compound  space group  system  functional  theoretical smallest direct gap [eV]  measured
barium zinc oxysulfide (BaZnOS)  No. 63  under biaxial strain of +3.6% in the (100) plane  PBE0@PBE  4.403  -
B3 aluminum arsenide  -  -  GW (G0W0 from PBEsol)  2.924  smallest direct gap = 2.9 eV (300 K)